{"compound": "magnesium oxide", "system": "defect pair of a lithium-on-magnesium substitution and a lithium-on-magnesium substitution, most stable geometry for each charge state", "method": "HSE", "remark": "the supercell may bias an open shell's anisotropy; not checked against measurements", "lower bound over defect orientations of the formation energy change per unit tensile biaxial strain in the (001) plane, defect charge 0 [meV/%]": -43, "biaxial strain coefficient of the defect formation energy ((001) plane, tensile positive), highest value over all orientations, charge state 0 [meV/%]": -3, "lowest slope of formation energy vs. tensile strain among defect orientations, uniaxial stress along [110], charge 0 [meV/%]": -74, "rate of change of the formation energy with uniaxial-stress tensile strain along [110], q = 0, highest value over orientations [meV/%]": 33}
{"compound": "α-Al2O3", "space_group": "R-3c", "system": "C on Al's site next to Ga on Al's site, in its lowest form at each charge", "method": "DD-r2SCAN", "remark": "the supercell may bias an open shell's anisotropy; not checked against measurements", "dE_f/dε_∥ ((001) biaxial strain, tension positive, charge state +2, EF = E_VBM) [meV/%]": 112, "strain derivative of the defect formation energy for uniaxial stress along [100] (tensile strain positive), charge state +2, EF at the VBM, minimum over defect orientations [meV/%]": 28, "max. dE_f/dε over orientations (uniaxial stress ∥ [100], tensile ε > 0, q = +2, EF = E_VBM) [meV/%]": 45}
{"compound": "monoclinic hafnium oxide", "space_group": "P2_1/c", "system": "defect pair of an indium-on-hafnium substitution and a niobium-on-hafnium substitution, most stable geometry for each charge state", "method": "HSE", "remark": "the supercell may bias an open shell's anisotropy; not checked against measurements", "dE_f/dε_∥ ((001) biaxial strain, tension positive, charge state +1, EF = E_VBM) [meV/%]": 48, "dE^f/dε under [100] uniaxial tension, charge state +1, EF = EV [meV/%]": 25}